{"compound": "ZrScBC2", "space_group": "No. 63", "method": "r2SCAN", "DOS within ~0.4 eV of E_F [states/eV per atom]": 0.204, "mixing energy relative to Sc2BC2 and Zr2BC2 in the I4/mmm structure [meV atom⁻¹]": -29.63}
{"compound": "Hf2TaNbC4", "space_group": "C2/m", "system": "Y substituting for Hf (site 3 of 3), 25% Y", "method": "r2SCAN", "DOS within ~0.4 eV of E_F [states/eV per atom]": 0.259}
{"compound": "Ti3Nb2C2N3", "space_group": "No. 160", "method": "revTPSS", "DOS within ~0.4 eV of E_F [states/eV per atom]": 0.386}
{"compound": "ordered W0.25Mo0.75N", "space_group": "No. 187", "system": "O(N) center (next to 3 Mo and 3 W), doped with 25% oxygen", "method": "PBE", "DOS within ~0.4 eV of E_F [states/eV per atom]": 0.476}
{"compound": "Hf4AlN3", "space_group": "P63/mmc", "system": "C substituting for N (site 1 of 2), 5.56% C", "method": "PBE", "DOS within ~0.4 eV of E_F [states/eV per atom]": 0.206}
{"compound": "W2Ta3", "space_group": "No. 69", "system": "neutral V(W) center, calculated in a cell of 35 atoms", "method": "r2SCAN+D3(BJ)-ATM", "DOS within ~0.4 eV of E_F [states/eV per atom]": 0.914}
{"compound": "SnPt2Se6", "space_group": "P-3m1", "system": "Sb substituting for Se (site 2 of 3), 4.17% Sb", "method": "optB88-vdW", "DOS within ~0.4 eV of E_F [states/eV per atom]": 0.222}
{"compound": "rock-salt AlAs", "method": "r2SCAN", "DOS within ~0.4 eV of E_F [states/eV per atom]": 0.323}
{"compound": "Ir2Zn11", "space_group": "No. 217", "system": "Ni(Ir) center, on 1 of 4 sublattice sites", "method": "PBEsol", "DOS within ~0.4 eV of E_F [states/eV per atom]": 0.254}
{"compound": "AlB2-type ScB2", "method": "r2SCAN", "DOS within ~0.4 eV of E_F [states/eV per atom]": 0.266}
{"compound": "Si7C", "space_group": "No. 8", "system": "neutral C(Si) center (site 3 of 7), calculated in a cell of 32 atoms", "method": "PBEsol", "DOS within ~0.4 eV of E_F [states/eV per atom]": 0.151}
{"compound": "Ge3C", "space_group": "No. 186", "method": "r2SCAN", "DOS within ~0.4 eV of E_F [states/eV per atom]": 0.130}